Simulation summary

CuInF6 in C2/m, monoclinic
functional: r2SCAN+rVV10
elastic constant (C44): 11.7 GPa
elastic constant (C55): 100 GPa
elastic constant (C66): 11.8 GPa
elastic constant (C15): -27.8 GPa
elastic constant (C25): 15.6 GPa
elastic constant (C35): 1.9 GPa

troilite (FeS)
functional: r²SCAN
elastic constant (C11): 135 GPa
elastic constant (C12): 56.4 GPa
elastic constant (C13): 53.1 GPa
elastic constant (C33): 173 GPa
elastic constant (C44): 16.2 GPa

Ba5Pt2Zn5 in C2/m, monoclinic
functional: r²SCAN
elastic constant (C46): 1.3 GPa

PdPtGa4 in P4/mmm, tetragonal
functional: r²SCAN
elastic constant (C11): 157 GPa
elastic constant (C12): 97.1 GPa
elastic constant (C13): 113 GPa
elastic constant (C33): 140 GPa
elastic constant (C44): 27.3 GPa
elastic constant (C66): 13.1 GPa

NO3Br in P212121, orthorhombic
functional: r2SCAN+rVV10
elastic constant (C44): 3.3 GPa
elastic constant (C55): 3.8 GPa
elastic constant (C66): 12.0 GPa

La2InGa2 in Cmmm, orthorhombic
functional: r²SCAN
elastic constant (C11): 115 GPa
elastic constant (C12): 31.4 GPa
elastic constant (C13): 48.4 GPa
elastic constant (C22): 76.4 GPa
elastic constant (C23): 34.0 GPa
elastic constant (C33): 84.2 GPa

Cu2CdGeTeSe3 in Cm, monoclinic
functional: r2SCAN+rVV10
elastic constant (C46): -0.5 GPa

Zr2RuSi2 in C2/m
functional: r²SCAN
elastic constant (C11): 292 GPa
elastic constant (C12): 139 GPa
elastic constant (C13): 74.7 GPa
elastic constant (C22): 250 GPa
elastic constant (C23): 115 GPa
elastic constant (C33): 324 GPa

SrAgAu in C2/m, monoclinic
functional: r²SCAN
elastic constant (C44): 22.0 GPa
elastic constant (C55): 23.6 GPa
elastic constant (C66): 19.5 GPa
elastic constant (C15): 7.9 GPa
elastic constant (C25): 15.8 GPa
elastic constant (C35): 1.7 GPa

Sm2CoGe2 in C2/m, monoclinic
functional: r²SCAN
elastic constant (C46): 3.2 GPa

C30H30Gd2N2O16 in P-1, triclinic
functional: r2SCAN+rVV10
elastic constant (C11): 49.2 GPa
elastic constant (C12): 24.7 GPa
elastic constant (C13): 27.2 GPa
elastic constant (C22): 60.7 GPa
elastic constant (C23): 15.5 GPa
elastic constant (C33): 25.3 GPa

Zr4ZnSn in P4/mcc
functional: r²SCAN
elastic constant (C11): 154 GPa
elastic constant (C12): 79.5 GPa
elastic constant (C13): 81.1 GPa
elastic constant (C33): 178 GPa
elastic constant (C44): 77.4 GPa
elastic constant (C66): 31.9 GPa

LaMnSbO6 in P312, trigonal
functional: r2SCAN+U
elastic constant (C11): 272 GPa
elastic constant (C12): 128 GPa
elastic constant (C13): 99.2 GPa
elastic constant (C33): 189 GPa
elastic constant (C44): 59.9 GPa
elastic constant (C15): 25.3 GPa

CaP3 in C2/m, monoclinic
functional: r²SCAN
remark: elastically unstable
elastic constant (C44): -4.3 GPa
elastic constant (C55): 42.3 GPa
elastic constant (C66): 49.4 GPa
elastic constant (C15): -3.5 GPa
elastic constant (C25): 5.5 GPa
elastic constant (C35): 15.4 GPa

MgTi11O20 in Cm, monoclinic
functional: r2SCAN+U
elastic constant (C11): 298 GPa
elastic constant (C12): 124 GPa
elastic constant (C13): 142 GPa
elastic constant (C22): 283 GPa
elastic constant (C23): 95.7 GPa
elastic constant (C33): 277 GPa

Ca5Cr3O13 in P1, triclinic
functional: r2SCAN+U
elastic constant (C44): 34.0 GPa
elastic constant (C55): 34.8 GPa
elastic constant (C66): 29.8 GPa
elastic constant (C14): -2.3 GPa
elastic constant (C15): 0.1 GPa
elastic constant (C16): 0.0 GPa